compound & space group & system & theory & remark & result \\
\hline
Zr2Ir3PtSi4 & #115 & neutral zirconium-on-iridium antisite defect (Zr_Ir) (4-fold site), simulation box of 40 atoms & AM05 & - & D(E) averaged from about 0.4 eV below to about 0.4 eV above E_F 0.376 states/eV per atom \\
Mg7Zn & P-6m2 & neutral Zn-on-Mg antisite (site 1 of 3), 48-atom cell & SCAN+rVV10 & doubtful & D(E) averaged from about 0.4 eV below to about 0.4 eV above E_F 0.316 states/eV per atom \\
ScZr7 & #71 & (100) slab, film thickness 7.8 Å & r2SCAN & - & D(E) averaged from about 0.2 eV below to about 0.2 eV above E_F 1.164 states/eV per atom \\
Sc3FeGa3Sn2 & P-62m & (10-10) surface, 18.0 Å film & HSE06 & doubtful: it includes the strain energy of another functional's geometry & specific surface energy 1.06 J m⁻² \\
Al4Ti3C6 & #166 & - & PBEsol & - & D(E) averaged from about 0.4 eV below to about 0.4 eV above E_F 0.174 states/eV per atom; Voigt–Reuss–Hill shear modulus 128.3 GPa; Hill-averaged Young's modulus 318.7 GPa; elastic modulus C11 391.7 GPa; elastic modulus C12 158.0 GPa; elastic modulus C13 94.55 GPa \\
IrSnSe4 & #12 & sulfur incorporated on the selenium sublattice (S_Se) (next to 1 Ir and 2 Sn), 1 of 24 replaced & r2SCAN+D3(BJ) & - & ΔE_sub -0.20 eV \\
Bi2In2Sb2Te9 & #12 & two-dimensional structure, 1 layer thick & r2SCAN+D3(BJ) & - & ionisation energy 5.25 eV \\
silver aluminum disulfide (AgAlS2) & #156 & titanium incorporated on the silver sublattice (Ti_Ag), 1 of 9 replaced & HSE06 & - & ΔE_sub 0.06 eV \\